Computed values

DFT (r2SCAN) gives orthorhombic TiRu3O8 in Immm, #71 (remark: the magnetic order is undecided) a net moment of 0.0 μB/atom. G₀W₀@r2SCAN gives cubic PbMgSc4S8 in F-43m, #216 (start: r²SCAN, carriers: holes) a hole mass by G0W0, in the lightest direction of 0.69 mₑ, a hole mass by G0W0, in the heaviest direction of 0.69 mₑ, an assured density-of-states mass of the holes by G0W0 of 1.93 mₑ, a complexity factor of the holes by G0W0 of 4.7 and an assured complexity factor of the holes by G0W0 of 4.7. DFT (r2SCAN) predicts that rhombohedral SnBiPSe in R3m, #160 has a net moment of 0.0 μB/atom. DFT (r2SCAN) gives the (110) facet of cubic LiBaH3 (lithium barium hydride) in Pm-3m, #221 a surface energy of 0.7 J/m2. DFT (r2SCAN) gives orthorhombic SrO3 in Aea2, #41 a net moment of 0.0 μB/atom. r2SCAN+rVV10 gives hexagonal ScZrTi in P-6m2, #187 a spin polarisation of the current, negative for the minority spin of 0.00 %, a root-mean-square Fermi velocity of 2.66 10⁵ m/s, a lowest plasma frequency of any direction of 2.36 eV, a resistivity times mean free path of 17.7 10⁻¹⁶ Ω m², a resistivity times mean free path, along the best axis of 12.4 10⁻¹⁶ Ω m² and a resistivity times mean free path, along the worst axis of 22.5 10⁻¹⁶ Ω m². r2SCAN, from the optical spectrum gives tetragonal La2ZnO2 in I4/mmm, #139 a plasma energy of the free electrons of 3.44 eV. hybrid DFT (HSE06) gives rhombohedral TlPdSe2 in R-3m, #166 a calculated band gap of 0.6 eV. DD-r2SCANH gives monoclinic Be2B2O5 in Cm, #8 an excess of the least direct gap over the band gap by DD-r2SCANH of 0.00 eV. r2SCAN+rVV10 predicts that monoclinic BaPbV2O7 in Pc, #7 has a volume of 15 Å³/atom. DFT (r2SCAN) gives cubic CaHf3N4 in Pm-3m, #221 a contrast of the reflectance between polarisations at 633 nm of 0 points, a mean ε2 of the transitions between bands from 800 to 2500 nm of 1.7, a mean absorption of a small sphere in water from 700 to 1350 nm of 6.6 μm² per μm³ and a mean absorption of a small sphere in water from 400 to 700 nm of 38.1 μm² per μm³. DFT (r2SCAN) predicts that monoclinic NaTaO2 in P21/m, #11 has an energy of formation of -2.3 eV/atom. DFT (r2SCAN) gives a cubic Cu12FeAl3S16(111) slab in I-43m, #217 a surface energy of 0.6 J/m2. HSE06, of the electrons alone, at long wavelengths gives monoclinic Li2TiO3 (lithium metatitanate) in C2/c, #15 a birefringence of 0.224 and a refractive index of 2.097. Boltzmann equation in r2SCAN predicts that rhombohedral Ce2Ta3Nb3S12 in R32, #155 (temperature: 300) (remark: without scattering by spins) has a mean lattice thermal conductivity at 300 K by the Boltzmann equation in r2SCAN of 10.83 W/(m K), a lattice thermal conductivity in r2SCAN at 300 K in the worst direction of 3.98 W/(m K) and a ratio of the lattice thermal conductivity in r2SCAN at 300 K in the best direction to that in the worst of 3.6. HSE06+D3 gives ilmenite-type TiSnO3 in R-3, #148 a calculated least direct gap of 2.21 eV, a density of 4.88 g/cm³ and an energy above competing phases of 44 meV/atom. DFT (r2SCAN) predicts that tetragonal ScSbO4 in I41md, #109 (temperature: 300) has a lattice thermal conductivity in its best direction at 300 K by the Boltzmann equation in r2SCAN of 22.09 W/(m K), a mean lattice thermal conductivity with one isotope of each element at 300 K by the Boltzmann equation in r2SCAN of 19.70 W/(m K), a share of the heat-carrying phonons' scattering that is by four-phonon collisions at 300 K by the Boltzmann equation in r2SCAN of 3.0 %, a free path beyond which half of the heat is carried at 300 K by the Boltzmann equation in r2SCAN of 74.6 nm, a lattice thermal conductivity along a at 300 K by the Boltzmann equation in r2SCAN of 18.40 W/(m K) and a lattice thermal conductivity along b at 300 K by the Boltzmann equation in r2SCAN of 18.40 W/(m K). r2SCAN+rVV10 predicts that cubic Nb2O3F3 in I213, #199 has a largest atomic moment of 0.25 μB, a magnetisation of 0.09 T, a size of the spin polarisation at Fermi level of 90 % and a lead of parallel spins over the best other order of 15 meV per magnetic atom. hybrid DFT (HSE06) gives tetragonal CdZn4O5 in P-4m2, #115 a net moment of 0.0 μB/atom. r2SCAN+rVV10 gives rhombohedral Bi2SbAs in R3m, #160 a bulk modulus of 41 GPa. DFT (r2SCAN) predicts that triclinic Ba3Al6Ge2O16 in P1, #1 has a net moment of 0.0 μB/atom. Boltzmann equation in the hybrid HSE06 predicts that Zn2AlO2N in Cmc21 has a share of the lattice thermal conductivity that is tunnelling between modes at 300 K by the Boltzmann equation in HSE06 of 0.74 %, a ratio of the best direction's lattice thermal conductivity to the worst's at 300 K by the Boltzmann equation in HSE06 of 1.11, a lattice thermal conductivity in its worst direction at 300 K by the Boltzmann equation in HSE06 of 24.18 W/(m K), a mean width of the phonons, as a share of their frequency, at 300 K by the Boltzmann equation in HSE06 of 1.03 %, a mean lattice thermal conductivity at 300 K by the Boltzmann equation in HSE06 of 25.88 W/(m K) and a mean lattice thermal conductivity in HSE06 at 300 K in grains of 20 nm of 4.7 W/(m K). r2SCAN+rVV10 predicts that orthorhombic RbZnP in Cmce, #64 has a net moment of 0.0 μB/atom. r2SCAN+U predicts that the (100) facet of cubic K3VO4 (potassium orthovanadate) in P213, #198 has a surface energy of 0.4 J/m2. DFT (r2SCAN) predicts that antiperovskite Lu3InN has a net moment of 0.0 μB/atom. DFT (r2SCAN) gives orthorhombic Pt5Si3 in Pbam, #55 a bulk modulus of 190 GPa. DFT (r2SCAN) predicts that an orthorhombic Fe3Pt(012) slab in Immm, #71 has a work function of 4.1 eV. DFT (r2SCAN) gives tetragonal Hf4Zr6Co9AuSn2Bi8 in P-4, #81 (temperature: 900, carriers: electrons, doping: 19) a ratio of the best axis's peak power factor with electrons at 900 K by AMSET to the worst axis's at that doping of 2.9, a peak figure of merit with electrons at 900 K for an assumed lattice of 1.48, an electrons' deformation potential of 0.4 eV, an electronic permittivity, as AMSET was given it of 19.0, a static permittivity, as AMSET was given it of 27.9 and a polar phonon's effective energy of 31 meV. r2SCAN, with independent particles predicts that KLaAl4Si4 in P-3m1 has a film's extinction coefficient k at 365 nm of 2.45 and a film's refractive index n at 365 nm of 3.74. hybrid DFT (HSE06) gives rhombohedral Ag2Cr3Hf4Si3O24 in R32, #155 a calculated band gap of 2.8 eV. Meep, on r2SCAN gives cubic Bi3Rh3O11 in Pn-3, #201 (gap: HSE06, wavelength: 248, period: 100, width: 30, height: 150) a wire-grid extinction ratio at 248 nm of 49.7 dB and a wire-grid transmittance at 248 nm of 40 %. phonons at Γ and the response to a field (r2SCAN) predicts that monoclinic SnGeO4 in P2/c, #13 (temperature: 300, bands: hse06, carriers: electrons, doping: 19) has a static permittivity, as AMSET was given it of 12.8 and a polar phonon's effective energy of 72 meV.